Within transition-state theory on PBE0-D3(BJ), the gas-phase reaction SiH3(NH2) → SiH2 + NH3 (remark: not checked against measurements) is found to have a log10 of the high-pressure-limit unimolecular rate constant k∞ in s⁻¹ at 200 °C of -18.6, a log10 of the high-pressure-limit unimolecular rate constant k∞ in s⁻¹ at 300 °C of -13.0 and a log10 of the high-pressure-limit unimolecular rate constant k∞ in s⁻¹ at 400 °C of -9.1.
Within optB88-vdW//rev-vdW-DF2, CH2CNHCH_ads on cobalt (0001) (remark: the same calculation in rev-vdW-DF2 missed its lab check) is found to have an energy of formation from CH4(g), NH3(g) and H2(g) of 3.71 eV.
An O atom (bonded to 2 In and 2 Zn; 3.83 Å from the defect) at interstitial H (charge +1; as a hydroxyl; nearest metals Zn at 2.5 Å, In at 2.5 Å, In at 2.6 Å, Ga at 2.7 Å and In at 3.1 Å) in amorphous In-Ga-Zn oxide (In:Ga:Zn = 2:1:1) was studied in DFT-r2SCAN (remark: not checked against measurements; a learned potential made the glass; without the cell's charged background, about 0.2 eV higher per unit of positive charge; with the core hole its sign may differ), where its O 1s binding energy shift without final-state effects, relative to the O average in the defect-free film equals 0.16 eV and its initial-state contribution to the O 1s binding energy shift, referenced to the same atom with no defect present equals -0.13 eV.
Within RPBE//r2SCAN+rVV10, the removal of one surface atom as Cu(g) on initially bare Cu(110), after adsorbing 16.7 N per nm² (0.72 nm² cell) (remark: not checked against measurements; a rebuilt layer, which a real surface needn't reach; an upper bound; the slab may be too thin) is found to have an E_rem, lowest value among the sites found, any ligands sourced from the surface of 3.49 eV.
Within r2SCAN ΔSCF on HSE06 geometries, an As atom (bonded to 2 Al at 2.48 Å and 2 In at 2.62 Å; 8.1 Å into the In0.5Al0.5As from the interface) in a stack of pseudomorphic In0.5Al0.5As on In0.5Ga0.5As(001) (remark: atoms' shifts narrowly missed their lab check; one small model of the interface; the alloy is an ordered stand-in; includes this model's interface dipole) is found to have an As 3d BE shift (reference: mean peak position inside the In0.5Ga0.5As) of -0.04 eV.
Within ωB97M-V//r2SCAN+rVV10, the reaction O-H* + Ru(EtCp)2 → O-Ru(EtCp)* + EtCpH (Ru(EtCp)2 = bis(ethylcyclopentadienyl)ruthenium) at a full inhibitor layer of CF3COOH (bound by CF3COOH + OH* → C2O2F3* + H2O; 3.4 per nm²) on amorphous SiO2 with 4.1 OH/nm² (lateral cell area: 1.45 nm²) (remark: not checked against measurements; one patch of a glass that a learned potential made; the separated products may be too high; the slab has a lower form) is found to have a reaction energy between isolated reactants and isolated products of 2.33 eV.
CO on an amorphous InGaZnO4 film surface with [OH] = 6.9 nm⁻² (not dissociated, surface concentration 0.86E14 cm-2) was studied in r2SCAN+rVV10 (remark: one small patch, and a learned potential made the glass; the surface is metastable, as it has a lower form; at best metastable, as a reacted form is lower in r2SCAN+rVV10; a bond of the surface opens), where its deformation energy of the surface equals 2.37 eV, its deformation energy of the adsorbate equals 0.29 eV, its E_int between the deformed adsorbate and surface equals -3.14 eV, its Ec^nl contribution to E_ads equals -0.17 eV, its change in zero-point energy upon adsorption equals 0.11 eV and its harmonic wavenumber of the highest-frequency adsorbate mode equals 1742 cm^-1.
gaseous OF (name: oxygen monofluoride) was studied in binary-encounter-Bethe (BEB) theory on Hartree-Fock orbitals with an ωB97M-V threshold (remark: not checked against measurements), where its total ionisation cross section σ_ion for 200 eV electrons equals 2.27 Å², its total ionisation cross section σ_ion for 500 eV electrons equals 1.53 Å² and its total ionisation cross section σ_ion for 1000 eV electrons equals 0.985 Å².
cubic Pt7Cu in Fm-3m, no. 225 (r2SCAN-relaxed structure) was studied in LAK + Boltzmann transport with a constant mean free path (remark: the same calculation in r2SCAN missed its lab check; the mean Hall coefficient's sign depends on the scattering that is assumed), where its ordinary Hall coefficient for ωcτ ≪ 1 at 295 K (RH < 0 for electrons) equals 0.130 ×10⁻¹⁰ m³/C.
An O atom (neighbours Ga at 1.95 Å (which has 5 O), In at 2.05 Å (5 O), In at 2.15 Å (6 O), In at 2.35 Å (4 O); 2.9 Å from the defect) at an O vacancy (charge 0; the missing O was bonded to 3 In and 1 Zn; nearest metals Zn at 1.6 Å, In at 1.9 Å, In at 2.5 Å, In at 2.9 Å and In at 3.1 Å) in amorphous In-Ga-Zn oxide (In:Ga:Zn = 3:1:2) was studied in DFT-r2SCAN (remark: such values missed their lab check; a learned potential made the glass; it may ionize in a larger cell), where its oxygen-17 quadrupolar coupling C_Q equals 2.23 MHz and its electric field gradient asymmetry parameter equals 0.65.
Sc-doped, O-deficient tetragonal Hf0.5Zr0.5O2 (P42/nmc) with Sc on 12.5% of cation sites and compensating vacancies on 3.12% of O sites (epitaxially strained to the (001) plane of the polar phase at 0% biaxial strain, in its own lowest-energy orientation, single Hf14Zr14Sc4O62 SQS) was studied in DFT (LDA) (remark: not checked against measurements), where its mean optical dielectric constant equals 5.30.
Within DFT-r2SCAN, a N interstitial next to a Ge-for-Ga substitution in gallium mononitride (GaN) (charge 0, Cs symmetry, local vibrational mode: the 4th highest of 5, in a phonon gap) (remark: its lab check passed, but had no case like this) is found to have a ν_harm(¹⁵N) − ν_harm(¹⁴N) for isotopic substitution of the defect N of -5.4 cm^-1 and a harmonic isotopic shift on substituting ¹⁵N for ¹⁴N at a site 1.43 Å from the defect's N of -4.4 cm^-1.